DFT results

## BaReO3 (C2/m), (11-1) surface
r2SCAN results
surface energy: 0.5 J/m²

## Mo2N3 (Cmc21), (001) surface
r2SCAN results
surface energy: 0.6 J/m²